When the vapor-phase protonolysis Rh(C5H4Et)(CO)2 + CH₃OH → Rh(CH₃O)(CO)₂ + C5H5Et (EtCpH: 1-ethylcyclopentadiene) is calculated with PBE0-D3(BJ)//ωB97X-D3(BJ) (remark: the same calculation in ωB97M-V missed its lab check on transition metals' reaction enthalpies), the enthalpy change from reactants to products at 298 K is 176.9 kJ/mol.

We ran PBE0-D3(BJ)//ωB97X-D3(BJ) on the gas-phase silylation Sc(Me-amd)Cp2 + Si2H6 → Sc(SiH3)Cp2 + SiH3N(C(CH3)(NCH3))(CH3) (Me-amd: N,N'-dimethylacetamidinate) (remark: not checked against measurements) and found that its enthalpy change from reactants to products at 298 K is 128.3 kJ/mol.

When the reaction Rh(acac) + HF → RhH(acac)F in the gas phase (acac: acetylacetonate) is calculated with r²SCAN-D4//ωB97X-D3(BJ) (remark: the same calculation in ωB97M-V missed its lab check on transition metals' reaction enthalpies; a ground state's spin is unsure), the enthalpy change from reactants to products at 298 K is -137.9 kJ/mol.

We ran PW6B95-D3(BJ)//ωB97X-D3(BJ) on the gas-phase protolysis Hf(N(CH3)2)3Cp + HCOOH → Hf(N(CH3)2)3(HCOO) + CpH (remark: the same calculation in ωB97M-V missed its lab check on transition metals' reaction enthalpies) and found that its enthalpy change from reactants to products at 298 K is -19.5 kJ/mol.